Calculated properties

inverse spinel magnesium indium oxide [P4<sub>1</sub>22, #91] by HSEsol → ΔH<sub>f</sub> -2.0 eV/atom
triclinic Na<sub>8</sub>CaPdSc<sub>4</sub>O<sub>12</sub> [P-1, #2] by r²SCAN+rVV10 → ΔH<sub>f</sub> -2.6 eV/atom
ZrNbWO6(AsO4) [P2] by r²SCAN+rVV10 → ΔH<sub>f</sub> -2.5 eV/atom
orthorhombic CuPdO<sub>2</sub> [Pmmm, #47] by r2SCAN → ΔH<sub>f</sub> -0.7 eV/atom
tetragonal CuCrTiS<sub>4</sub> [P4<sub>1</sub>22, #91] by r²SCAN+rVV10 → ΔH<sub>f</sub> -1.2 eV/atom
hexagonal Nb<sub>4</sub>As<sub>3</sub>N [P6<sub>3</sub>/mmc, #194] by r2SCAN → ΔH<sub>f</sub> -0.8 eV/atom
tetragonal CuBeSe<sub>2</sub> [I-42d, #122] by PBEsol → ΔH<sub>f</sub> -0.4 eV/atom
Sc2AsTe [P63/mmc] by PBEsol → ΔH<sub>f</sub> -1.4 eV/atom
monoclinic tantalum oxytriiodide [C2/m, #12] by r²SCAN+rVV10 → ΔH<sub>f</sub> -1.3 eV/atom
La17Sc15O48 [P-1] by r2SCAN → ΔH<sub>f</sub> -3.8 eV/atom
orthorhombic Ag<sub>2</sub>BeTe<sub>2</sub> [Fdd2, #43] by r²SCAN+rVV10 → ΔH<sub>f</sub> -0.2 eV/atom
monoclinic lead iodate [P2<sub>1</sub>, #4] by r²SCAN+rVV10 → ΔH<sub>f</sub> -0.6 eV/atom; vs experiment: Pb(IO3)2 (phase not stated): formation enthalpy = -118.4 kcal/mol (298 K)
tetragonal WCo<sub>2</sub> [I4/mmm, #139] by r2SCAN → ΔH<sub>f</sub> 0.1 eV/atom
rhombohedral CuIrO<sub>2</sub> [R-3m, #166] by HSE06 → ΔH<sub>f</sub> -0.6 eV/atom
Ca2ScNbSi2O10 [P-1] by PBE0 → ΔH<sub>f</sub> -3.2 eV/atom
hexagonal WTeSe [P6<sub>3</sub>mc, #186] by r²SCAN+rVV10 → ΔH<sub>f</sub> -0.3 eV/atom
rhombohedral CaLuAgTe<sub>3</sub> [R3m, #160] by r2SCAN → ΔH<sub>f</sub> -1.3 eV/atom
orthorhombic AgMgF<sub>5</sub> [Imma, #74] by r2SCAN → ΔH<sub>f</sub> -2.3 eV/atom
L12 CrNi<sub>3</sub> [Pm-3m, #221] by r2SCAN → ΔH<sub>f</sub> 0.0 eV/atom
monoclinic CrTiO<sub>3</sub> [C2, #5] by r²SCAN+U → ΔH<sub>f</sub> -2.7 eV/atom
Ca2FeH6 [Fm-3m] by r2SCAN → ΔH<sub>f</sub> -0.6 eV/atom
BaSnGe [Pnma] by r2SCAN → ΔH<sub>f</sub> -0.6 eV/atom
Ag2Pb2Te2Se [R-3m] by r²SCAN+rVV10 → ΔH<sub>f</sub> -0.3 eV/atom
half-Heusler ZrCoSb by r2SCAN → ΔH<sub>f</sub> -0.8 eV/atom